| formula | case | functional | remark | grafting energy per molecule from the vapour onto the ungrafted surface (favourable when negative) [eV] | Φ<sub>bare</sub> [eV] |
|---|---|---|---|---|---|
| Ta(110) (clean surface) | ordered monolayer of the thiol C11H25NS (R-SH → RS* + ½ H2, R = 11-aminoundecyl), 4.35 × 10¹⁴ molecules/cm², 1 per cell | r2SCAN+rVV10 on rev-vdW-DF2 geometries | not checked against measurements | -3.98 | 5.01 |